| compound | symmetry | case | functional | remark | result | measured |
|---|---|---|---|---|---|---|
| CdCaAsBr (112̄0) | P6̄m2 | 9.6 Å thick layer | PET-OMAD-S (machine-learned potential) | - | surface energy 0.1 J/m² | - |
| Pb₂ZrTiO₆ (PZT 50/50) | P4mm | - | PBEsol+U | - | volume 14 Å³ per atom | - |
| AgMg | R3̄m | - | PBE | - | density of states within about 0.2 eV of the Fermi level 0.306 states/eV per atom | - |
| Ta₂O₅ (tantalum pentoxide) | P2/m | - | PBE | - | calculated widest gap near the Fermi level 2.161 eV; calculated gap between filled and empty levels 2.161 eV | Ta2O5 (phase not stated): band gap = 4.0 eV (approximate) |
| Co3Al8 | C2/m | (100) surface, 4.0 Å film | PBE | - | density of states within about 0.2 eV of the Fermi level 0.975 states/eV per atom | - |
| PbSb2O6-type CaSb2O6 | P-31m | N substituting for O, 16.7% N | r²SCAN | - | lattice constant a 5.308 Å; lattice constant c 5.038 Å; mean distance from the doped site to its 2 nearest neighbours 2.074 Å; change in volume per atom 2.100 % | - |
| ordered Hf₀.₅Ti₀.₅O₂ | Pmma | Nb_Ti center, 1/4 substitution | MACE-MPA-0 (machine-learned potential) | - | substitution energy 1.5 eV | - |
| PtTiSi₂ (100) | Pmn2₁ | 4.0 Å thick layer | PBEsol | - | mean distance to the nearest neighbour 2.448 Å; distance between the film's outermost nuclei 2.269 Å; shortest distance between two atoms 2.416 Å | - |
| CoB (cobalt monoboride) | Pnma | - | PBE | - | formation energy -0.4 eV per atom | - |
| VGeSn (010) | Fdd2 | 11.2 Å thick layer | PBEsol | - | density of states within about 0.2 eV of the Fermi level 0.909 states/eV per atom; spin polarisation near the Fermi level 14.54 %; largest spin moment on one atom 1.586 μB | - |
| InTl (110) | Imma | 8.4 Å thick layer | PBE | - | mean distance to the nearest neighbour 3.313 Å; distance between the film's outermost nuclei 6.058 Å; shortest distance between two atoms 3.231 Å | - |
| Ni₃CoFe₈Mn₄ | I4mm | - | r²SCAN | - | magnetic moment 2.5 μB per atom | - |
| Pd₂CoRuSi₈ | P2/m | Si_Pd⁰ center (site 1 of 2), 24 atoms per supercell | r²SCAN | - | density of states within about 0.4 eV of the Fermi level 0.288 states/eV per atom | - |
| NiSb₂ (nickel diantimonide) | Pnnm | (100) slab, 10.4 Å thick layer | LDA | - | density of states within about 0.2 eV of the Fermi level 0.359 states/eV per atom | - |
| CoPtO₂ | R3̄m | Fe_Co center, -2.25% biaxial strain in the (0001) plane (indexed on the ordered cell), 25% Fe doping | RPBE | - | density of states within about 0.4 eV of the Fermi level 0.437 states/eV per atom; spin polarisation near the Fermi level -43.09 %; net spin moment of the cell 0.678 μB; largest spin moment on one atom 0.855 μB | - |
| VNbTa₂Ti₂C₆ | Amm2 | v_C⁰ center (site 2 of 6), 24 atoms per supercell | r²SCAN | - | mean outward shift of the defect site's first shell of neighbours 0.109 Å; largest shift of a host atom 0.155 Å | - |
| MgZn3S3Se | Cm | (010) surface, 5.8 Å film | PBEsol | - | electron affinity 3.4 eV | - |
| Ga₂InP₂As (100) | Imm2 | 6.1 Å thick layer | BLYP | doubtful: it includes the strain energy of another functional's geometry | surface energy 0.5 J/m² | - |
| Ga₂InSc₃N₆ | Cm | - | r²SCAN | - | volume 11 Å³ per atom | - |
| matlockite PbFCl | P4/nmm | (100) surface, 6.0 Å film | PBE | - | ionization energy 6.3 eV | - |
| SnHfS₄ (110) | Imma | 7.8 Å thick layer | PBE | - | electron affinity 5.4 eV | - |
| ordered Si₀.₅Ge₀.₅ | Cm | - | HSE06 | - | calculated widest gap near the Fermi level 1.222 eV; calculated gap between filled and empty levels 1.222 eV | Si0.5Ge0.5 (alloy, amorphous): optical gap = 1.43 eV (film, hydrogenated a-Si,Ge:H, about 50 at.% Ge, magnetron sputtered, Tauc plot) |
| HfSSe | P3m1 | sheet, 5 monolayers | PBE0@PBE | doubtful: the k-mesh, or the interpolation on it, may be too coarse | calculated smallest direct gap 3.122 eV | - |
| LaB6 | Pm-3m | neutral B interstitial, 28-atom cell | rSCAN | - | density of states within about 0.4 eV of the Fermi level 0.130 states/eV per atom | - |